crystal	symmetry	system	method	remark	¹⁴N Fermi contact hyperfine constant [MHz]	nitrogen-14 anisotropic hyperfine parameter (A∥ − a)/2 [MHz]	¹⁴N quadrupole coupling constant e²qQ/h [MHz]	net spin within the atom's Voronoi cell [electrons]
aluminum nitride (AlN)	-	Ga_{Al}-O_{N} pair, charge 0, spin 1/2, about Cs symmetry, nucleus: N with 4 Al at 1.89 to 1.90 Å, 3.6 Å from the atom with the most spin, mean of 2 alike	PBEsol on HSE06 geometries	this charge is never the stable one	7.74	0.41	0.26	0.013
h-boron nitride	P6_3/mmc, #194	Al_{B}-Si_{B} pair, at the measured lattice, charge 0, spin 1/2, about C1 symmetry, nucleus: N with 2 B at 1.43 to 1.44 Å and 1 Si at 1.71 Å, 1.71 Å from the atom with the most spin	PBEsol on HSE06 geometries	-	17.3	2.64	-0.95	0.052